First-principles data

crystal	space group	case	lab value	theory	remark	electron effective mass [mₑ]
hexagonal GeC	P6_3/mmc, #194	-	-	GFN1-xTB (tight binding)	doubtful: it relaxed to a cell whose proportions differ from the given one's by over 8%	0.51
trigonal LaAl3O6	P3m1, #156	-	-	PBEsol	-	1.52
rhombohedral Li2HfWO6	R3, #146	-1.5% uniaxial strain along [0001]	-	PBE	doubtful	1.24
Li4Ti2SiGeO10	P-4m2	+2.4% biaxial strain in the (001) plane	-	PBEsol	-	2.62
hexagonal LuGaO3	P6_3/mmc, #194	-	-	LAK	-	0.34
Mo3WS8	Pmm2	+0.8% biaxial strain in the (010) plane	-	GFN1-xTB (tight binding)	doubtful: it relaxed to a cell whose proportions differ from the given one's by over 8%	0.81
monoclinic InAlSb2	Cm, #8	-	-	optB88-vdW	-	0.04
trigonal LaBiSc2O6	P3m1, #156	at 7.5 GPa	-	PBE	-	0.75
AlN	-	-	-	GLLB-SC	-	0.32
ilmenite-type ZnTiO3	R-3, #148	-	-	r2SCAN	-	3.21
rhombohedral Al5PAs4	R3m, #160	+1% biaxial strain in the (0001) plane	-	PBEsol	-	0.32
ScGe2SbTe5	P3m1	-	-	rev-vdW-DF2	-	0.30
monoclinic Ga5P2As2Sb	Cm, #8	-	-	LDA	-	0.04
orthorhombic Ta2O5	Pmmn, #59	-	-	PBEsol	-	0.41
SnO2	-	sheet, +2% uniaxial strain in its plane, at right angles to a shortest lattice vector	-	PBE	-	0.35
Ga5PAs4	I-4	-	-	WC	-	0.04
hexagonal Zn2Sn3O8	P6_3mc, #186	-	-	PBEsol	-	0.21
monoclinic In3GaN4	C2/m, #12	-0.8% biaxial strain in the (001) plane	-	PBEsol	-	0.09
orthorhombic Pb3HfTi2O9	Cmmm, #65	-	-	optB88-vdW	doubtful	0.73
monoclinic ZnCd2WN4	Pc, #7	+0.75% biaxial strain in the (001) plane	-	PBEsol	-	0.74
BaMnAsCl	Cm	-	-	rev-vdW-DF2	-	0.88
orthorhombic Ga5AlP3As3	Pmm2, #25	-1% uniaxial strain along [001]	-	PBEsol	-	0.30
triclinic SnGeSi2O8	P1, #1	-0.5% biaxial strain in the (001) plane	-	LDA	-	0.55
InGa3N4	P3m1	-2% uniaxial strain along [0001]	-	PBE+D3(BJ)	-	0.13
monoclinic Y2HfZrO7	Cm, #8	-	-	r2SCAN	-	0.81
R-Nb2O5	C2/m, #12	+1% uniaxial strain along [100]	unstrained Nb2O5 (phase not stated): electron mass 3 m_e (density-of-states)	PW91	-	0.66
InGaAlP3	Cm	+0.8% biaxial strain in the (100) plane	-	r2SCAN	doubtful	0.36
trigonal Pb2CdSe3	P-3m1, #164	-	-	PBE	doubtful	0.23
cubic GeSiO4	F-43m, #216	-	-	PBE+SOC	-	0.49
SnPbZr2O6	Pmm2	-	-	PBEsol	-	0.35
orthorhombic SrPbTi2O6	Pmm2, #25	at 16 GPa	-	PBE	doubtful	0.62
InBiSb4Se6Te3	-	atomically thin sheet	-	r2SCAN+D4	doubtful	0.59